Formula, Case, Method, Remark, "Core-level Ga 2p3/2 binding energy (from the vacuum level of the adsorbate-free surface, calibrated to one measured line) [eV]"
bare a-InGaZnO4 surface, "surface Ga atom (bonded to 4 O, and to F of the adsorbate; 1.7 Å below the adsorbate-free surface's top heavy atom) beside intact adsorbed XeF2, at a coverage of 0.86/nm²", r2SCAN ΔSCF on r2SCAN+rVV10 geometries, "its lab check passed, but had no case like this; one small patch, and a learned potential made the glass; its calibration, in a metal, may not carry over; at best metastable, as a reacted form is lower", 1122.98